Simulation summary

1. L12 NbZn3 [Pm-3m]: N12 wavenumber of the lowest-lying optical phonon at the Brillouin zone centre (negative if imaginary) 126.6 cm⁻¹
2. NaBiSe₂ [R3̄m]: DFT (PBEsol) mean atomic volume 26.4 Å^3/atom
3. HfZr₂Se₃Te₃ [P3m1]: r2SCAN+D3(BJ) wavenumber of the lowest-lying optical phonon at the Brillouin zone centre (negative if imaginary) 18.49 cm⁻¹
4. NbWTe₄ [P2/m]: DFT (PBEsol) DOS near E_F (about ±0.2 eV) 0.589 states/eV per atom
5. B₄N₂AsP [Pm]: DFT (PBEsol) E_form -0.20 eV per atom
6. Ba₂TiPbO₆ [Fm3̄m]: DFT-LDA (remark: doubtful: it includes the strain energy of another functional's geometry) E_form -2.82 eV per atom
7. AuCu [P2₁3]: HSE12 computed bandgap energy 0.00 eV
8. HfV₂SSe₅ [P3m1]: HSE06+D3(BJ) maximum local spin moment 1.332 Bohr magnetons